{"compound": "diamond cubic Si", "space_group": "Fd3̄m", "system": "Cᵢ defect, charge 0, C2v symmetry, local vibrational mode: the highest of 2", "method": "HSE06 at r2SCAN's lattice", "harmonic frequency calculated in the 64-atom host supercell with one k-point [cm-1]": 965}
{"compound": "gas-phase reaction BCl2(Me-amd) → BCl2 + Me-amd", "system": "Me-amd: N,N'-dimethylacetamidinato", "method": "ωB97M(2)//PBE0-D3(BJ)", "remark": "not checked against measurements", "bond dissociation enthalpy (BDE) at 298 K [kJ/mol]": 526.0}
{"compound": "gas-phase dissociative electron attachment e⁻ + Y(tBu)Cl2 → Y(tBu)Cl + Cl⁻", "method": "r2SCAN-D4//ωB97X-D3(BJ)", "remark": "not checked against measurements", "thermochemical threshold Eth(0 K) [eV]": 1.79}
{"compound": "gaseous SiFBrI2", "system": "name: bromofluorodiiodosilane", "method": "B2GP-PLYP-D3(BJ)//ωB97X-D3(BJ)", "remark": "not checked against measurements", "vertical electron affinity [eV]": 0.20, "electron affinity E(optimized neutral) − E(optimized anion) [eV]": 1.46, "vertical detachment energy (VDE) of the anion [eV]": 2.65}
{"compound": "slab model of the orthorhombic Pca21 ZrO₂ (111) surface (free-standing, 3 cation layers)", "system": "polar axis c, with 1 × (F⁻ added on the positive face and O replaced by F on the negative face) per 46 Å² cell", "method": "r2SCAN+rVV10", "remark": "not checked against measurements", "effective coordination number in cation layer 1, counted from the positively polarized surface": 5.8, "effective coordination number in cation layer 2, counted from the positively polarized surface": 6.7, "effective coordination number in cation layer 3, counted from the positively polarized surface": 5.8}
{"compound": "bare alpha-Al₂O₃ (0001)", "system": "O atom (in C2H3O2; bonded to C, and to Al of the surface) of reacted acetic acid (split into C2H3O2 (on Al) and H (on O)), coverage 0.73 per nm²", "method": "PBEsol ΔSCF on r2SCAN+rVV10 geometries", "remark": "other products may be lower", "O 1s XPS binding energy referred to the vacuum level of the surface before adsorption and calibrated to a single measured peak [eV]": 537.63, "O 1s BE shift from the substrate signal [eV]": 2.17}
{"compound": "polar Pca2₁ phase of ZrO₂ with 9.38 cat.% Sc and 9.38 cat.% V", "system": "stress-free, one quasi-random Zr26Sc3V3O64 cell, single domain, axis 1 the long one and 3 along the polarization as counted from fluorite", "method": "r2SCAN+rVV10", "clamped-ion elastic modulus C33 [GPa]": 428}
{"compound": "gas-phase reaction Sn(NMe2)2(OiPr)2 → Sn(NMe2)2(OiPr) + OiPr", "method": "PBE0-D3(BJ)", "d_reactant(Sn-O), leaving ligand [Å]": 1.972, "Σ(Wiberg-Mayer bond orders) to the leaving ligand": 0.69, "reciprocal of the compliance constant of the bond that breaks [N/m]": 290, "q_Bader(LG), reactant (LG = leaving group) [e]": -0.63, "electronic dissociation energy to frozen fragments [kJ/mol]": 330}
{"compound": "the gas-phase dissociative electron attachment e⁻ + n-C4H10 → nPr + CH3⁻", "system": "parent molecule: butane", "method": "B2GP-PLYP-D3(BJ)//ωB97X-D3(BJ)", "remark": "not checked against measurements", "thermochemical threshold Eth(0 K) [eV]": 3.70}
{"compound": "C₂H₂ on Ir(111) with 23.3 preadsorbed B atoms per nm²", "system": "1.03 nm² cell", "method": "RPBE//rev-vdW-DF2", "remark": "the same calculation in rev-vdW-DF2 missed its lab check on clean surfaces; the surface itself rearranges; the layer rearranges into a higher form than its reference, and a lower one may exist; the search may have missed a lower arrangement of the layer", "energy of adsorption (negative = exothermic) [eV]": -3.29, "ΔE_ads relative to the clean surface (positive = weaker adsorption) [eV]": -0.98}
{"compound": "gas-phase dissociative electron attachment e⁻ + MoCpF → MoCp + F⁻", "method": "r2SCAN-D4//ωB97X-D3(BJ)", "remark": "not checked against measurements", "thermochemical threshold Eth(0 K) [eV]": 3.19}
{"compound": "the gas-phase dissociative electron attachment e⁻ + InMe2(OSiMe3) → InMe(OSiMe3) + CH3⁻", "method": "r2SCAN-D4//ωB97X-D3(BJ)", "remark": "not checked against measurements", "thermochemical threshold Eth(0 K) [eV]": 2.47}
{"compound": "second transition state in the aqueous cleavage of the Si-H bond of Si(OSiH3)2(SiH3)-H (a cluster model of silicon's native oxide) by F⁻", "system": "3 further explicit waters, etchant at 1 mol/L, associative path; at this point: Si-H breaks and H transfer", "method": "ωB97M-V/SMD//B3LYP-D4", "Wiberg bond index (WBI) for the Si-H bond to the departing group": 0.14, "intrinsic atomic orbital (IAO) charge on the Si center [e]": 1.52, "IAO charge on the leaving H [e]": -0.32}
{"compound": "non-crystalline In–Ga–Zn oxide with [In]:[Ga]:[Zn] = 5:1:6", "system": "Zn atom (neighbours O at 1.90, 1.93, 2.06 and 2.33 Å; H at 1.99 Å; nearest metal Zn at 2.89 Å; 1.99 Å from the defect) at interstitial H (charge 0; as H on metal; nearest metals Zn at 1.7 Å, Zn at 2.0 Å, Zn at 2.5 Å, In at 2.6 Å and Zn at 3.0 Å)", "method": "HSE06 on r2SCAN geometries", "remark": "a learned potential made the glass; the structure isn't a minimum in HSE06; this form is never the stable one in HSE06", "l = 0 component of the spin population in the atom's PAW augmentation sphere [electrons]": -0.006, "np↑ − np↓ within the atomic PAW sphere [electrons]": 0.004, "l = 2 spin population in the atom's PAW augmentation sphere [electrons]": 0.022}
{"compound": "perovskite SrTiO3 with 3 Ba for Sr in 4 formula units", "system": "lowest arrangement found, (110) film at -2% biaxial strain, space group Pmm2, pseudocubic axes a ≤ b, single domain at 0 K and fixed strain", "method": "DFT (LDA)", "remark": "the same calculation in r2SCAN+rVV10 missed its lab check; for one orientation of the dopants; seems to include a switch that may be irreversible; the cell is polar, so this may be a frozen ferroelectric's response; omits the quantum motion that keeps real SrTiO3 non-polar", "large-signal out-of-plane permittivity over ±1 MV/cm": 333, "out-of-plane induced polarization at 1 MV/cm (stiffer sense) [μC cm⁻²]": 6.02, "stored energy density U (E = 1 MV/cm, out of plane, stiffer polarity) [J/cm³]": 2.78}
{"compound": "a-In-Ga-O (cation ratio In:Ga = 1:1)", "system": "O atom (bonded to 1 In and 2 Ga; 3.58 Å from the defect) at interstitial H (charge +1; as a hydroxyl; nearest metals In at 2.6 Å, In at 2.7 Å, Ga at 2.8 Å, In at 2.8 Å and Ga at 2.9 Å)", "method": "HSE06 on r2SCAN geometries", "remark": "such values missed their lab check; a learned potential made the glass", "¹⁷O C_Q [MHz]": 5.83}
{"compound": "CoAl", "space_group": "Pm3̄m", "system": "in tension along [111], other stresses relaxed", "method": "DFT-r2SCAN", "remark": "run without spin, though a magnetic state lies lower at the highest stress", "min. phonon freq. (20% tensile strain, small-supercell q-points, excl. Γ acoustic modes, imaginary if < 0) [THz]": 2.19}
{"compound": "gas-phase reaction AlH3(N(CH3)3) → AlH2(N(CH3)3) + H", "method": "PBE0-D3(BJ)", "remark": "not checked against measurements", "ΔHr(T = 298 K) [kJ/mol]": 349.4, "reaction entropy at 298 K and 1 bar [J/(mol K)]": 126}
{"compound": "gaseous MoCp(CO)", "system": "name: carbonyl(cyclopentadienyl)molybdenum", "method": "CCSD(T)//ωB97X-D3(BJ)", "remark": "not checked against measurements; a ground state's spin is unsure", "vertical electron affinity [eV]": 0.72, "electron affinity E(optimized neutral) − E(optimized anion) [eV]": 0.80, "vertical detachment energy (VDE) of the anion [eV]": 1.30}
{"compound": "wurtzite InN", "space_group": "P6₃mc", "system": "As_In defect, charge +2, no free-carrier scattering, 1e20 defects/cm³, averaged over directions", "method": "HSE06 (partly with r2SCAN force constants) + T-matrix and Boltzmann transport", "remark": "the same calculation in r2SCAN missed its lab check on dopants that give free carriers; the defect's scattering is probably a little low", "lattice thermal conductivity at 300 K with a boundary scattering length of 20 nm [W m⁻¹ K⁻¹]": 9.81, "lattice thermal conductivity at 300 K with a boundary scattering length of 100 nm [W m⁻¹ K⁻¹]": 21.2, "lattice thermal conductivity at 300 K with a boundary scattering length of 1000 nm [W m⁻¹ K⁻¹]": 41.5}
{"compound": "a-Ga₂O₃", "system": "O atom (bonded to 3 Ga; 2.88 Å from the defect) at interstitial H (charge -1; as H on metal; nearest metals Ga at 1.5 Å, Ga at 3.0 Å, Ga at 3.1 Å, Ga at 3.1 Å and Ga at 3.2 Å)", "method": "HSE06 on r2SCAN geometries", "remark": "such values missed their lab check; a learned potential made the glass; usually not the lowest form at this charge", "¹⁷O C_Q [MHz]": 6.80}
{"compound": "regular Si-O bond near the interface of Si4O5N2 on Si(001)", "system": "0.7 Å into the Si from interface 1, total charge 0, reaction: Si-O + HF → Si-F + H-O", "method": "DFT-r2SCAN", "remark": "one path at one site in one model; only H's modes are counted, with one too many at the saddle; not checked against measurements", "forward-barrier shift from zero-point motion with hydrogen [eV]": -0.095, "change in forward barrier height due to zero-point energy, deuterated [eV]": -0.067, "ZPVE correction to the reverse reaction barrier with H [eV]": -0.116, "ΔZPE of the reverse barrier with deuterium [eV]": -0.082, "reaction-energy shift from zero-point motion for ¹H [eV]": 0.021, "zero-point energy contribution to ΔE of reaction, with deuterium [eV]": 0.015}
{"compound": "Ni(tmeda)Cl₂* + AlH₃* → Ni(tmeda)Cl* + AlH₃Cl* on the Al/Ni-terminated NiAl(110) surface", "system": "tmeda: tetramethylethylenediamine", "method": "RPBE//rev-vdW-DF2", "remark": "this method puts whole depositions too far uphill", "reaction energy for separately adsorbed reactants and products [eV]": -1.35}
{"compound": "bixbyite In₂O₃", "space_group": "Ia3̄", "system": "N_O defect, charge +3, spin 1, about C1 symmetry, nucleus: In with 5 O at 2.09 to 2.19 Å, 2.62 Å from the atom with the most spin", "method": "DFT-HSE06", "e²Qq/h of ¹¹⁵In [MHz]": 295, "asymmetry parameter η": 0.09, "atomic spin population (Voronoi partitioning) [electrons]": 0.011, "local s-channel spin population (PAW-sphere projection) [electrons]": -0.003, "Np↑ − Np↓ in the atom's PAW sphere [electrons]": 0.002, "d contribution to the site's PAW-sphere spin magnetisation [electrons]": 0.007}
{"compound": "clean monoclinic HfO₂(1̄11) slab", "system": "N atom (in C9H17HfN2; bonded to 2 C and Hf, and to Hf of the surface; one of 2 alike) of the adsorbed product of the step HfCp(NMe2)3 → Hf(C5H5)(NMe2)2* + NMe2*, coverage 0.76 per nm²", "method": "r2SCAN ΔSCF on r2SCAN+rVV10 geometries", "remark": "its lab check passed, but had no case like this; the product may have lower forms", "N 1s XPS binding energy referred to the vacuum level of the surface before adsorption and calibrated to a single measured peak [eV]": 403.32}
{"compound": "isolated Co⁰–Pt⁰ atom pair", "system": "lowest electronic state found", "method": "scalar-relativistic r2SCAN", "energy gap between the two lowest electronic configurations found at 1.5 Å [eV]": 0.99, "energy gap between the two lowest electronic configurations found at 1.6 Å [eV]": 0.43, "energy gap between the two lowest electronic configurations found at 1.8 Å [eV]": 0.02, "energy gap between the two lowest electronic configurations found at 2 Å [eV]": 0.05}
{"compound": "a-InGaZnO₄", "system": "O atom (bonded to 2 In, 1 Ga and 1 Zn at 1.84 to 2.29 Å), defect-free, quenched sample 3", "method": "HSE06 on r2SCAN geometries", "remark": "such values missed their lab check; a learned potential made the glass", "¹⁷O C_Q [MHz]": -1.63}
{"compound": "bare anatase TiO2(001)", "system": "etch step CH3F(g) → CH3 (on 1 O) + F (on 1 Ti) (CH3F breaking its C-F bond), 1.28 nm² cell", "method": "r2SCAN+rVV10", "remark": "not checked against measurements; a higher saddle may lie on the way; the saddle covers only a later part of the step; the saddle covers only part of the step", "Ea,rev [eV]": 3.11}
{"compound": "PtAl", "space_group": "P2₁3", "system": "free-standing [110] NW (diameter 1.2 nm), 54 atoms per repeat, as Al27Pt27, 300 K, current along the wire", "method": "PBEsol on rescaled r2SCAN geometries", "remark": "not checked against measurements", "conductance in the ballistic limit (Fermi energy shifted by -0.2 eV) [G₀]": 2.67, "conductance in the ballistic limit (Fermi energy shifted by -0.1 eV) [G₀]": 3.00, "conductance in the ballistic limit (Fermi energy shifted by +0.1 eV) [G₀]": 3.28, "conductance in the ballistic limit (Fermi energy shifted by +0.2 eV) [G₀]": 3.36}
{"compound": "gas-phase dipolar dissociation e⁻ + Ru(C₂H₄)(CO)₂ → Ru(C₂H₄)(CO)⁻ + CO⁺ + e⁻", "method": "ωB97M-V//ωB97X-D3(BJ)", "remark": "not checked against measurements", "thermochemical threshold Eth(0 K) [eV]": 14.83}
{"compound": "amorphous In-Ga-Zn oxide (In:Ga:Zn = 2:1:1)", "system": "O atom (of a hydroxyl; neighbours Zn at 1.97 Å (which has 4 O), Zn at 2.02 Å (4 O), In at 2.24 Å (6 O); H at 1.006 Å; 1.01 Å from the defect) at interstitial H (charge +1; as a hydroxyl; nearest metals Zn at 2.2 Å, Ga at 2.4 Å, Zn at 2.4 Å, In at 2.6 Å and In at 2.8 Å), 1 eV broadening, energy scale calibrated to ZnO's measured peak", "method": "LAK with a full core hole on r2SCAN geometries", "remark": "such values missed their lab check; a learned potential made the glass", "O K-edge absorption threshold (taken at a cross-section of 0.25 Mb) [eV]": 534.03, "O K-edge XAS centroid (528–548 eV) [eV]": 539.42, "energy of the sole O K-edge XANES peak [eV]": 539.3}
{"compound": "Al₃Ti", "space_group": "I4/mmm", "system": "free-standing [100] NW (diameter 0.79 nm), D022 structure, 12 atoms per repeat, as Al9Ti3", "method": "PBEsol on rescaled r2SCAN geometries", "remark": "not checked against measurements", "E − E_bulk per atom at 0 K [eV atom⁻¹]": 1.091, "excess energy normalized by the nominal surface area at 0 K [J/m^2]": 2.21}